Simulation summary

## clean Si(001)-(2×1) capped with a single atomic layer of As, neutral N atom on Si's site, 2.36 nm² surface cell
r²SCAN+rVV10 results
remark: this method missed its lab check; includes a rearrangement of the surface
segregation energy from layer 9 to layer 2, negative if favorable: 0.13 eV
ΔE(9→3) under a dimer row, negative when favorable: -0.68 eV
energy of the atom in the fourth layer between the dimer rows relative to the ninth layer: 0.24 eV
segregation energy from layer 9 to layer 4 (beneath a dimer row), negative if favorable: -0.34 eV
segregation energy from layer 9 to layer 6, negative if favorable: 0.03 eV

## clean Si(001)-(2×1) capped with a single atomic layer of P, neutral N atom on Si's site, 2.36 nm² surface cell
r²SCAN+rVV10 results
remark: this method missed its lab check; includes a rearrangement of the surface; the dopant has lost some of that site's bonds
segregation energy from layer 9 to layer 2, negative if favorable: -0.02 eV
E(layer 3, between dimer rows) − E(layer 9): 0.34 eV

## H-passivated Si(001)-(2×1) with +3.0% biaxial in-plane strain, neutral S atom on Si's site, 2.51 nm² surface cell
RPBE//r²SCAN+rVV10 results
remark: r2SCAN+rVV10 missed its lab check; includes a rearrangement of the surface; may include the trapping of the dopant's carrier
segregation energy from layer 9 to layer 2, negative if favorable: -0.31 eV
E(layer 3, between dimer rows) − E(layer 9): 0.11 eV
energy of the atom in the fourth layer between the dimer rows relative to the ninth layer: 0.16 eV